According to r2SCAN meta-GGA, Ta2Sr2O7 (space group #36) has a nearest-neighbour Ta–O distance of 1.86 angstrom and a nearest-neighbour Sr–O distance of 2.48 angstrom.
At the r2SCAN meta-GGA level, the ordered MgSn0.5Si0.5P2 (110) surface (space group #82) (terminated by MgSiP2 over P, from the bulk band edges) shows an electron affinity of 3.8 eV.